DFT results

Q: What does SevenNet-l3i5+D3(BJ) (machine-learned potential) give for I substituting for Se (site 3 of 3) in Sn4S5Se3 (space group Pm) (1 in 6)?
A: The substitutional energy is -0.47 eV.

Q: What does PBEsol give for a carbon-on-nitrogen substitution (C_N) (next to 6 Ti) in titanium indium nitride Ti3InN4 (space group Pm-3m, No. 221) (sublattice concentration 1/16)?
A: The substitutional energy is 1.52 eV.

Q: What does MACE-MPA-0+D3(BJ) (machine-learned potential) give for C substituting for N (site 2 of 4) in α-Si3N4 (space group P31c) (1 in 16)?
A: The substitutional energy is 3.00 eV.

Task: estimate the SevenNet-l3i5+D3(BJ) (machine-learned potential) result for a vanadium-on-molybdenum substitution in ordered W0.75Mo0.25S2 (space group P-6m2, No. 187) (sublattice concentration 1/4).
Answer: substitutional energy 0.05 eV

Task: estimate the PBE result for Se substituting for N in rock-salt TiN (space group Fm-3m) (1 in 16) (remark: doubtful: it includes the strain energy of another functional's geometry).
Answer: substitutional energy 4.85 eV

Q: What does PBEsol give for Sb substituting for Se in Li4SrSe2Br2 (space group P4/mmm) (1 in 8)?
A: The substitutional energy is 3.29 eV.

Q: What does PBE give for an indium-on-gallium substitution (In_Ga) (site 2 of 2) in ordered Ga0.75Al0.25As (space group Pmm2, No. 25) (sublattice concentration 1/12) (remark: doubtful: it includes the strain energy of another functional's geometry)?
A: The substitutional energy is 0.36 eV.

Q: What does PET-OMAD-S (machine-learned potential) give for a scandium-on-titanium substitution (Sc_Ti) (site 2 of 3) in tantalum titanium silicide TaTi3Si4 (space group Pmmm, No. 47) (sublattice concentration 1/12)?
A: The substitutional energy is 0.29 eV.